Relaxed structures from a DFT study of the reaction Al(CH3)2Cl* → Al(CH3)Cl* + CH3* on Al-terminated RuAl(100) precovered with 1.9 dmbd per nm²

They can include metastable forms and reference structures, such as a clean host or a free molecule. Learned potentials proposed many of the starting structures, and made any amorphous part.

A slab (Al72C18H30Ru54), relaxed in rev-vdW-DF2 with the first 72 atoms held:
174
Lattice="12.6974 0 0 0 12.6974 0 0 0 27.5" pbc="T T F"
Al 0 0 6
Al 4.233 0 6
Al 8.465 0 6
Al 2.116 2.116 6
Al 6.349 2.116 6
Al 10.581 2.116 6
Al 0 4.233 6
Al 4.233 4.233 6
Al 8.465 4.233 6
Al 2.116 6.349 6
Al 6.349 6.349 6
Al 10.581 6.349 6
Al 0 8.465 6
Al 4.233 8.465 6
Al 8.465 8.465 6
Al 2.116 10.581 6
Al 6.349 10.581 6
Al 10.581 10.581 6
Ru 2.116 0 7.496
Ru 6.349 0 7.496
Ru 10.581 0 7.496
Ru 0 2.116 7.496
Ru 4.233 2.116 7.496
Ru 8.465 2.116 7.496
Ru 2.116 4.233 7.496
Ru 6.349 4.233 7.496
Ru 10.581 4.233 7.496
Ru 0 6.349 7.496
Ru 4.233 6.349 7.496
Ru 8.465 6.349 7.496
Ru 2.116 8.465 7.496
Ru 6.349 8.465 7.496
Ru 10.581 8.465 7.496
Ru 0 10.581 7.496
Ru 4.233 10.581 7.496
Ru 8.465 10.581 7.496
Al 0 0 8.993
Al 4.233 0 8.993
Al 8.465 0 8.993
Al 2.116 2.116 8.993
Al 6.349 2.116 8.993
Al 10.581 2.116 8.993
Al 0 4.233 8.993
Al 4.233 4.233 8.993
Al 8.465 4.233 8.993
Al 2.116 6.349 8.993
Al 6.349 6.349 8.993
Al 10.581 6.349 8.993
Al 0 8.465 8.993
Al 4.233 8.465 8.993
Al 8.465 8.465 8.993
Al 2.116 10.581 8.993
Al 6.349 10.581 8.993
Al 10.581 10.581 8.993
Ru 2.116 0 10.489
Ru 6.349 0 10.489
Ru 10.581 0 10.489
Ru 0 2.116 10.489
Ru 4.233 2.116 10.489
Ru 8.465 2.116 10.489
Ru 2.116 4.233 10.489
Ru 6.349 4.233 10.489
Ru 10.581 4.233 10.489
Ru 0 6.349 10.489
Ru 4.233 6.349 10.489
Ru 8.465 6.349 10.489
Ru 2.116 8.465 10.489
Ru 6.349 8.465 10.489
Ru 10.581 8.465 10.489
Ru 0 10.581 10.489
Ru 4.233 10.581 10.489
Ru 8.465 10.581 10.489
Al 4.247 0.001 11.952
Al 12.69 0 11.977
Al 2.109 2.121 11.971
Al 6.343 2.118 11.974
Al 10.588 2.116 11.956
Al 0.008 4.228 11.971
Al 4.234 4.232 11.963
Al 8.466 4.232 11.963
Al 2.13 6.348 11.982
Al 6.343 6.338 11.971
Al 10.57 6.351 11.951
Al 4.218 8.465 11.953
Al 8.483 8.469 11.967
Al 12.693 8.47 11.977
Al 2.114 10.579 11.977
Al 6.342 10.588 11.977
Al 10.583 10.579 11.963
Al 8.464 12.694 11.961
Ru 2.107 0.002 13.461
Ru 10.597 0.003 13.513
Ru 0.024 2.148 13.543
Ru 4.199 2.116 13.519
Ru 8.466 2.116 13.525
Ru 2.097 4.202 13.532
Ru 10.621 4.229 13.519
Ru 0.012 6.347 13.467
Ru 4.249 6.345 13.522
Ru 8.433 6.365 13.509
Ru 2.083 8.497 13.524
Ru 6.357 8.464 13.464
Ru 10.598 8.465 13.537
Ru 0.021 10.553 13.542
Ru 4.226 10.585 13.522
Ru 8.439 10.564 13.526
Ru 6.351 4.264 13.565
Ru 6.357 12.661 13.554
Al 10.578 6.348 14.715
Al 4.218 8.468 14.706
Al 10.585 10.578 14.742
Al 4.212 12.692 14.735
Al 0.029 -0.001 14.849
Al 6.324 2.113 14.753
Al 10.608 2.12 14.758
Al 4.206 4.234 14.763
Al 8.495 4.254 14.754
Al 2.115 6.355 14.837
Al 8.483 12.678 14.767
Al 8.449 8.462 14.874
Al 2.08 2.049 15.019
Al 0.051 4.31 15.025
Al 6.349 6.425 15.017
Al 0.03 8.393 15.021
Al 6.333 10.496 15.016
Al 2.097 10.65 15.013
C 1.853 1.526 17.024
C 0.32 4.831 17.025
C 6.524 6.908 17.021
C 0.276 7.864 17.026
C 6.476 9.983 17.024
C 1.858 11.183 17.018
H 12 2.393 17.122
H 2.859 3.977 17.105
H 2.918 8.692 17.076
H 11.99 10.339 17.084
C 1.527 5.672 17.24
C 0.641 0.7 17.252
H 2.778 0.986 17.29
H 12.091 5.355 17.318
H 8.973 6.012 17.325
C 1.501 7.061 17.263
H 12.061 7.297 17.276
H 5.587 7.418 17.293
C 7.711 7.766 17.282
C 7.681 9.159 17.291
H 5.537 9.457 17.265
H 8.885 10.948 17.336
H 2.786 11.715 17.288
C 0.646 12.009 17.25
H 0.405 3.932 17.648
H 3.696 5.461 17.596
H 6.593 5.976 17.608
H 9.875 7.513 17.646
H 1.796 10.281 17.639
H 6.51 10.911 17.62
H 11.185 0.921 17.682
C 12.128 1.477 17.72
H 1.797 2.423 17.653
C 2.754 4.907 17.686
H 0.305 8.755 17.665
H 9.832 9.475 17.655
C 12.14 11.229 17.716
H 11.203 11.795 17.72
C 8.913 7.006 17.799
C 2.685 7.854 17.756
C 8.857 9.953 17.811
H 3.598 7.267 17.895
H 2.641 4.603 18.743
H 2.433 8.31 18.73
H 12.314 10.86 18.744
H 12.282 1.805 18.764
H 8.8 6.834 18.886
H 8.738 10.118 18.897
